DFT results

* lithium cobalt vanadium oxide LiCoV3O8 (C2/m): PBE+U V/N 12 A^3/atom
* Fe-Ni compound Fe2Ni (I4/mmm), at p = 3 GPa: PBEsol net spin moment 1.8 μB/atom
* 2H-SiC (P63mc), +0.75% biaxial strain in the (0001) plane: r²SCAN strain energy per atom 1.982 meV/atom, half-trace of the in-plane stress tensor (compression negative) 4.572 GPa
* titanium tin selenide TiSnSe4, 2D form, constrained to the HfSnSe4 lattice: LDA average nearest-neighbor distance ⟨d_NN⟩ 2.581 Å, separation of the outermost nuclei along the surface normal 3.047 Å, mean bond length between the Ti site and its 6 nearest neighbours 2.560 Å